| Compound | Case | Method | Electron affinity [eV] |
|---|---|---|---|
| BiSbSe3 | freestanding sheet, under +1.5% of biaxial strain in its plane | DFT (PBEsol) | 5.30 |